DFT results

* Si [Fd-3m], Pd on Si's site at the Frank partial of interstitial type, Burgers vector 1/3⟨111⟩, line along ⟨110⟩, fault plane (111), core structure: 5/7 ring, with every atom fourfold, one defect per 15.4 Å of line: dielectric-dependent r2SCAN hybrid on r2SCAN geometries (remark: the same calculation in r2SCAN missed its lab check) segregation energy to the dislocation for charge state 0, sign chosen so that positive means attraction 1.75 eV
* phosphorus-doped 2H-WSe2 (P63/mmc) at a doping level of 6.7×10²⁰ atoms/cm³ (2.08% Se-site substitution), layered bulk, neutral dopants in a periodic supercell, undoped r2SCAN+rVV10 lattice parameters, without SOC: HSE06 on r2SCAN+rVV10 geometries (remark: this method missed its lab check) computed change in Eg on adding as many holes to the undoped host in jellium -0.030 eV